Calculated properties

With r2SCAN, we obtain for AgNiF<sub>3</sub> in Cmcm, orthorhombic a phonon frequency with the largest IR intensity of 344 cm-1, an integrated molar absorption coefficient of the strongest IR line of 273 km/mol per formula unit, a summed intensity of all IR-active modes per unit volume of 16.18 km/mol per Å³, an IR intensity ratio I<sub>max</sub>/ΣI of 28 % and an ω<sub>max</sub>(Γ) without LO-TO splitting of 486 cm-1.